DFT results

r²SCAN predicts that a calcium–tin defect pair (Ca_Ga–Sn_Ga) in wurtzite GaN (charge 0, atom: N with 2 Ga at 1.91 Å, 1 Sn at 2.00 Å and 1 Ca at 2.26 Å, 2.0 Å from the defect) has a QTAIM atomic charge of N in the ground state of -1.64 e and a defect-induced change in the Bader charge on nitrogen of -0.03 e.
r²SCAN on r²SCAN+rVV10 geometries predicts that an N atom (in C9H24N3O3Zr; bonded to 2 C and Zr; one of 3 alike) of the adsorbed product of the step O-Zr(NEtMe)3* + O3 → O-Zr(NEtMe)2(NMeCHMe-OOOH)* (earlier: Zr(NEtMe)4 binds at O-H and loses NEtMe as HNEtMe) on α-cristobalite SiO₂(101) slab with single (Q3) silanols at a coverage of 4.9 nm⁻² (coverage 0.61 per nm²) (remark: the product may have lower forms) has an atoms-in-molecules (AIM) charge on N in the ground state of -1.29 e, a QTAIM charge of N in the presence of the core hole, including the hole's charge of -1.21 e, a change in adsorbate Bader electron population from the ground state to the core-hole state (overestimates electron transfer) of 0.11 and an initial-state ΔBE(N 1s) range across like atoms (max − min) of 0.30 eV.
r²SCAN predicts that a germanium dopant on a silicon site (Ge_Si) in sinoite (N₂OSi₂) (charge -2) (remark: metastable, as the same atoms form a lower defect) has a net atomic charge from Bader analysis for one N atom 3.0 Å from the center of the defect of -2.33 e, a q_Bader(Si) averaged over 2 atoms 3.1 Å from the defect center of 3.15 e, a net atomic charge from Bader analysis for one Si atom 3.4 Å from the center of the defect of 3.14 e, a q_Bader(N) averaged over 2 atoms 3.5 Å from the defect center of -2.33 e, a net atomic charge from Bader analysis for one Si atom 3.7 Å from the center of the defect of 3.14 e and a net atomic charge from Bader analysis for one O atom 3.8 Å from the center of the defect of -1.66 e.
r²SCAN on r²SCAN+rVV10 geometries predicts that a surface N atom (bonded to H and Si, and to Si of the adsorbate; accepting an H bond from N, donating an H bond to N; level with the adsorbate-free surface's top heavy atom) beside the adsorbed product of the step N-SiH(NMe2)2* + H → N-SiH(NMe2)(NMeCH2)* + H2 (earlier: SiH(NMe2)3 binds at N-H and loses NMe2 as HNMe2) on NH₂/NH-terminated β-Si₃N₄(0001) with 6.0 NH₂ nm⁻² and 6.0 NH nm⁻² (coverage 0.67 per nm²) (remark: the product may have lower forms) has an atoms-in-molecules (AIM) charge on N in the ground state of -2.02 e and a QTAIM charge of N in the presence of the core hole, including the hole's charge of -1.60 e.
r²SCAN predicts that N on P's site next to O on P's site in zinc-blende InP (F-43m) (charge +1, atom: N with 4 In at 2.19 to 2.28 Å, part of the defect) has a QTAIM atomic charge of N in the ground state of -1.25 e.
r²SCAN on r²SCAN+rVV10 geometries gives an N atom (bonded to 2 C and Si, and to La of the surface) of intact adsorbed SiMe3(NMe2) on pristine (0001) facet of hexagonal-phase La₂O₃ (coverage 0.83 per nm²) (remark: a little less sure, as it converged slowly) a QTAIM charge of N in the presence of the core hole, including the hole's charge of -1.30 e and a change in adsorbate Bader electron population from the ground state to the core-hole state (overestimates electron transfer) of 0.11.
r²SCAN predicts that a carbon–vacancy defect pair (C_B–Vac_B) in h-BN (P6₃/mmc) (at the measured lattice, charge -2) has a net atomic charge from Bader analysis for one N atom 3.5 Å from the center of the defect of -2.22 e, a net atomic charge from Bader analysis for one N atom 3.6 Å from the center of the defect of -2.20 e, a Bader charge on a single N atom at 3.8 Å from the defect centre, the lower of 2 distinct values there of -2.20 e, a partial charge q from Bader analysis of one N atom 3.8 Å away from the defect center, the higher in signed value of 2 types there of -1.87 e and a net atomic charge from Bader analysis for one B atom 4.2 Å from the center of the defect of 2.21 e.
r²SCAN on r²SCAN+rVV10 geometries gives an N atom (bonded to 2 C and Al; one of 2 alike) of intact adsorbed Al(NMe2)3 on Si(100)-(2×1), with one OH and one H on each dimer, and every OH on the same side of the row (coverage 0.85 per nm²) (remark: the surface is metastable, as it has a lower form; at best metastable, as a reacted form is lower) an atoms-in-molecules (AIM) charge on N in the ground state of -1.53 e, a QTAIM charge of N in the presence of the core hole, including the hole's charge of -1.30 e, a change in adsorbate Bader electron population from the ground state to the core-hole state (overestimates electron transfer) of 0.10 and an initial-state ΔBE(N 1s) range across like atoms (max − min) of 0.06 eV.
r²SCAN on r²SCAN+rVV10 geometries gives an N atom (in NH; bonded to H, and to O of the surface; accepting an H bond from O) of reacted atomic N (turned into NH (with H from the slab, on O)) on amorphous Al₂O₃ with a surface OH density of 7.2 nm⁻² (coverage 0.90 per nm²) (remark: one small patch, and a learned potential made the glass; the surface is metastable, as it has a lower form; other products may be lower) an atoms-in-molecules (AIM) charge on N in the ground state of -0.36 e and an on-site spin magnetic moment μs of N (ground state, no core hole) of 0.49 μB.
r²SCAN on r²SCAN+rVV10 geometries predicts that an N atom (in C6H18N3Ti; bonded to 2 H and Ti) of the adsorbed product of the step N-Ti(NEtMe)3* + NH3 → N-Ti(NH2)(NEtMe)2* + HNEtMe (earlier: Ti(NEtMe)4 binds at N-H and loses NEtMe as HNEtMe) on TiN(111) slab capped by a complete layer of NH in place of the next N plane (coverage 1.08 per nm²) (remark: an idealized termination; the product may have lower forms; the hole is probably overscreened in this small cell) has a QTAIM charge of N in the presence of the core hole, including the hole's charge of -1.25 e and a change in adsorbate Bader electron population from the ground state to the core-hole state (overestimates electron transfer) of 0.55.
r²SCAN on r²SCAN+rVV10 geometries predicts that an N atom (in C8H25HfN4; bonded to H, 2 C and Hf) of reacted Hf(NMe2)4 (turned into C8H25HfN4 (with H from the slab, on O)) on Si0.5Ge0.5(100), with OH on each dimer's Si and H on its Ge, on alternate sides of the row (coverage 0.82 per nm²) (remark: one random arrangement of the alloy; other products may be lower) has an atoms-in-molecules (AIM) charge on N in the ground state of -1.17 e, a QTAIM charge of N in the presence of the core hole, including the hole's charge of -1.20 e and a change in adsorbate Bader electron population from the ground state to the core-hole state (overestimates electron transfer) of 0.10.
r²SCAN on r²SCAN+rVV10 geometries gives a surface N atom (bonded to 3 H and Al; donating 2 H bonds to Cl, donating an H bond to N; 0.1 Å above the adsorbate-free surface's top heavy atom) beside the adsorbed product of the step N-H* + TiCl4 → N-TiCl3* + HCl on AlN(10-10), with one NH2 on each top Al and one H on each top N (coverage 1.08 per nm²) (remark: the product may have lower forms) an atoms-in-molecules (AIM) charge on N in the ground state of -1.52 e and a QTAIM charge of N in the presence of the core hole, including the hole's charge of -1.45 e.
r²SCAN predicts that an added N atom (bonded to 6 Ti at 2.00 to 2.08 Å; 2.1 Å into the electrode from the electrode's outer plane) at N on C's site (2.1 Å into the electrode from the electrode's outer plane) in a stack of monoclinic-phase HfO₂(001) capacitor with Ti₃AlC(001) electrodes (remark: one small model of the interface; the stack's own moments are left out) has a nitrogen net charge from Bader partitioning of the ground-state density of -2.00 e.
r²SCAN gives a nitrogen–zinc defect pair (N_O–Zn_Cu) in Cu₂O (Pn-3m) (charge 0, atom: N with 3 Cu at 1.82 Å and 1 Zn at 1.83 Å, part of the defect) a QTAIM atomic charge of N in the ground state of -1.22 e.
r²SCAN predicts that N at a vacancy trap on the Mo sublattice of MoP (P-6m2) (N next to 3 P and 1 Mo) has a QTAIM atomic charge q(N) of -1.87 e and a volume of the N atom's Bader basin of 11.2 Å^3.
r²SCAN on r²SCAN+rVV10 geometries gives an N atom (in C5H13InNO; bonded to 3 C) of the adsorbed product of the step O-InMe(dmp)* + H2O → O-In(OH)(dmp)* + CH4 (earlier: InMe2(dmp) binds at O-H and loses Me as CH4; dmp = 3-dimethylaminopropyl) on hydroxyl-terminated wurtzite ZnO(0001) with bridging OH at a surface density of 5.6 nm⁻² (coverage 0.92 per nm²) (remark: the slab has an unscreened polarization field; the product may have lower forms) an atoms-in-molecules (AIM) charge on N in the ground state of -1.14 e, a QTAIM charge of N in the presence of the core hole, including the hole's charge of -1.14 e and a change in adsorbate Bader electron population from the ground state to the core-hole state (overestimates electron transfer) of 0.14.
r²SCAN on r²SCAN+rVV10 geometries gives an N atom (in C6H18N3Sn; bonded to 2 C and Sn, and to Ge of the surface; one of 2 alike) of the adsorbed product of the step Sn(NMe2)4 → Sn(NMe2)3* + NMe2* on clean Ge(100)-p(2×2) with buckled dimers (coverage 0.78 per nm²) (remark: the product may have lower forms) an atoms-in-molecules (AIM) charge on N in the ground state of -1.25 e, a QTAIM charge of N in the presence of the core hole, including the hole's charge of -1.21 e, a change in adsorbate Bader electron population from the ground state to the core-hole state (overestimates electron transfer) of 0.38 and an initial-state ΔBE(N 1s) range across like atoms (max − min) of 0.05 eV.
r²SCAN on r²SCAN+rVV10 geometries predicts that an N atom (bonded to 2 C) of intact adsorbed 1,2,4-triazole on bare Co(0001) (coverage 1.19 per nm²) has an atoms-in-molecules (AIM) charge on N in the ground state of -1.23 e.
r²SCAN on r²SCAN+rVV10 geometries predicts that an N atom (in C16H41HfN4, which has no bond to the surface; bonded to 2 C and Hf; one of 3 alike) of reacted Hf(NEt2)4 (turned into C16H41HfN4 (with H from the slab, with no bond to the surface)) on Ru(0001) slab with H adatoms in threefold fcc sites at full monolayer coverage (coverage 0.63 per nm²) (remark: other products may be lower; the hole is probably overscreened in this small cell) has a QTAIM charge of N in the presence of the core hole, including the hole's charge of -1.19 e and a change in adsorbate Bader electron population from the ground state to the core-hole state (overestimates electron transfer) of 0.39.
r²SCAN on r²SCAN+rVV10 geometries gives an N atom (in C6H18N3Sn; bonded to 2 C and Sn) of reacted Sn(NMe2)4 (split into C6H18N3Sn (on Ni and Si) and C2H6N (on Si)) on clean NiSi(010) surface (indexed in Pnma with b as the shortest axis) (coverage 0.44 per nm²) (remark: the thin slab distorts; the surface is metastable, as it has a lower form; other products may be lower) an atoms-in-molecules (AIM) charge on N in the ground state of -1.27 e.
r²SCAN predicts that one additional N atom incorporated in an amorphous W₆₄B₂₀N₁₆ matrix (in one cell, at the highest saddle of the easiest endless path, with nearby atoms B 1.47, B 1.48, W 2.13, W 2.14, W 2.31 Å away) (remark: a learned potential made the glass) has a Bader charge QB of nitrogen of -2.02 e, an approximate partial atomic volume of nitrogen of 5.9 Å^3 and a Δr_max over all host atoms (found for W) of 0.52 Å.
r²SCAN gives N on O's site next to a vacancy of Y in cubic Y2O3 (Ia-3) (charge +2, on the Y site with 6 O at 2.25 to 2.33 Å, atom: N with 2 O at 1.27 Å and 2 Y at 3.10 to 3.13 Å, part of the defect) a QTAIM atomic charge of N in the ground state of 0.57 e.
r²SCAN predicts that a nitrogen–vacancy defect pair (N_O–Vac_Sc) in bixbyite O₃Sc₂ (charge +2, on the Sc site with 6 O at 2.08 to 2.16 Å, atom: N with 2 O at 1.27 to 1.28 Å, part of the defect) has a QTAIM atomic charge of N in the ground state of 0.61 e.
r²SCAN on r²SCAN+rVV10 geometries gives an N atom (bonded to H, C and Si, and to Ga of the surface) of intact adsorbed SiH2(NHtBu)2 on amorphous InGaZnO₄ with a surface OH density of 6.9 nm⁻² (coverage 0.43 per nm²) (remark: one small patch, and a learned potential made the glass; the surface is metastable, as it has a lower form; a bond of the surface opens) an atoms-in-molecules (AIM) charge on N in the ground state of -1.42 e, a QTAIM charge of N in the presence of the core hole, including the hole's charge of -1.32 e and a change in adsorbate Bader electron population from the ground state to the core-hole state (overestimates electron transfer) of 0.27.